DFT results

RPBE//rev-vdW-DF2 predicts that the reaction Ru(CH3)Cp(CO)2* + O* → Ru(CH3)Cp(CO)* + CO2* on Ru(0001) precovered with 10.1 O per nm² (cell cross-section 1.59 nm^2) (remark: the barrier may be too high, as the path starts above the reactants' lowest state; the barrier may be too low, as DFT didn't follow the whole path; DFT didn't follow the whole path) has a ΔE‡ from the separately adsorbed reactants of 0.85 eV.
RPBE//rev-vdW-DF2 predicts that c-[CCH(O)CH2CH2CHCHCH2CH2]* + O* → c-[CCH(O)CH2CH2CCHCH2CH2]* + OH* on Ir(100) has a ΔE‡ from the separately adsorbed reactants of 1.31 eV.
rev-vdW-DF2 gives the surface step Al(N(CH3)2)3* + CuCl* → Al(N(CH3)2)3Cl* + Cu* at θ-CuAl2 (101), Al/Cu termination (remark: this method missed its lab check; the surface itself rearranges) a ΔE‡ from the separately adsorbed reactants of 1.18 eV.
rev-vdW-DF2 predicts that the surface step TiI4* + H* → TiI3* + HI* on the Al-terminated Al3Ti(110) surface carrying 17.1 preadsorbed H per nm² (cell cross-section 1.4 nm^2) (remark: this method missed its lab check on clean surfaces' barriers; the surface itself rearranges; the layer rearranges into a higher form than its reference, and a lower one may exist; an adsorbed state may be short-lived; it may split as it lands; close to its periodic image, so may depend on the cell's size; the search may have missed a lower arrangement of the layer) has a ΔE‡ from the separately adsorbed reactants of 1.41 eV.
optB88-vdW//rev-vdW-DF2 predicts that the reaction RhCl(PF3)2* + H* → Rh(PF3)2* + HCl* on Rh(111) precovered with 5.1 H per nm² (1.57 nm² cell) (remark: the same calculation in rev-vdW-DF2 missed its lab check on clean surfaces' barriers; it may split as it lands; the barrier may be too low, as DFT didn't follow the whole path; DFT didn't follow the whole path) has a ΔE‡ from the separately adsorbed reactants of 1.37 eV.
optB88-vdW//rev-vdW-DF2 predicts that the reaction Mo(CH2CHCH2)Cp(CO)2* + O* → Mo(cyclo[CCHCHCHCH])(CH2CHCH2)(CO)2* + OH* on Mo(110) precovered with 9.1 O per nm² (cell cross-section 1.75 nm^2) (remark: the same calculation in rev-vdW-DF2 missed its lab check on clean surfaces' barriers) has a ΔE‡ from the separately adsorbed reactants of 1.91 eV.
r²SCAN+rVV10//rev-vdW-DF2 gives RuCl(CO)3* + AlH3Cl* → RuHCl(CO)3* + AlH2Cl* on RuAl(110) (Al/Ru termination) (remark: the same calculation in rev-vdW-DF2 missed its lab check; the slab's lower magnetic state isn't used; further bonds break past the saddle) a ΔE‡ from the separately adsorbed reactants of 0.94 eV.
r²SCAN+rVV10//rev-vdW-DF2 gives *Si2H6 + *Cl → *SiH3SiH2 + *HCl on tetragonal WSi2(112), Si-terminated, with 8.0 Cl/nm² preadsorbed (cell cross-section 1.24 nm^2) (remark: the same calculation in rev-vdW-DF2 missed its lab check on clean surfaces' barriers; the surface itself rearranges; the layer rearranges into a lower form than its reference; the layer has a lower arrangement that the search missed; the barrier may be too high, as the path starts above the reactants' lowest state; the layer rearranges into a higher form than its reference, and a lower one may exist; may include a further rebuilding of the surface) a ΔE‡ from the separately adsorbed reactants of 2.19 eV.
rev-vdW-DF2 predicts that the reaction Si2H6* + F* → SiH3SiH2* + HF* on Si-terminated PtSi(011) (axes b < a < c) precovered with 5.1 F per nm² (cell cross-section 1.58 nm^2) (remark: this method missed its lab check on clean surfaces' barriers; it may split as it lands; the surface itself rearranges; only an estimate, as no saddle converged) has a ΔE‡ from the separately adsorbed reactants of 1.71 eV.
optB88-vdW//rev-vdW-DF2 gives the reaction Hf(NH2)Br3* + H* → Hf(NH2)Br2* + HBr* on Hf/N-terminated HfN(100) (remark: the same calculation in rev-vdW-DF2 missed its lab check; a lower path, on which other bonds change too, may exist; freeing the products takes more than this barrier; a reactant or product has no intact minimum) a ΔE‡ from the separately adsorbed reactants of 3.29 eV.
RPBE//rev-vdW-DF2 predicts that the reaction AlH(CH3)2Cl* + Cu* → Al(CH3)2Cl* + CuH* on Al/Cu-terminated η2-CuAl(001) (axes b < c < a) (remark: the saddle is only one stage's, and another may be higher; DFT didn't follow the whole path) has a ΔE‡ from the separately adsorbed reactants of 0.66 eV.
r²SCAN+rVV10//rev-vdW-DF2 predicts that the reaction Pt(cod)* + O* → Pt* + cyclo[CH(O)CH2CH2CHCHCH2CH2CH]* on Pt(111) (cod: 1,5-cyclooctadiene) (remark: the same calculation in rev-vdW-DF2 missed its lab check; the saddle is only one stage's, and another may be higher; DFT didn't follow the whole path) has a ΔE‡ from the separately adsorbed reactants of 2.56 eV.
RPBE//rev-vdW-DF2 gives the reaction Co(iPr-amd)2* + H* → Co(iPr-amd)* + HiPr-amd* on Co(0001) (HiPr-amd: N,N'-diisopropylacetamidine, iPr-amd: N,N'-diisopropylacetamidinate) (remark: a lower minimum lies just before the saddle; DFT didn't follow the whole path) a ΔE‡ from the separately adsorbed reactants of 0.74 eV.
rev-vdW-DF2 predicts that the reaction H2O* + O* → 2 OH* on Al/Co-terminated CoAl(110) precovered with 6.6 AlCl per nm² (cell cross-section 0.91 nm^2) (remark: this method missed its lab check on clean surfaces' barriers; an adsorbed state may be short-lived) has a ΔE‡ from the separately adsorbed reactants of 0.19 eV.
RPBE//rev-vdW-DF2 gives the step SiCH3* + H* → CH4* + Si* on Si-terminated HfSi(210) with axes ordered b < c < a (remark: a lower path, on which other bonds change too, may exist) a ΔE‡ from the separately adsorbed reactants of 1.83 eV.
optB88-vdW//rev-vdW-DF2 gives the reaction Ni(EtCp)2* + H* → Ni(EtCp)* + EtCpH* on Ni(111) (EtCpH: 1-ethylcyclopentadiene) (remark: the same calculation in rev-vdW-DF2 missed its lab check; the path may rise further; only an estimate, as no saddle converged) a ΔE‡ from the separately adsorbed reactants of 0.39 eV.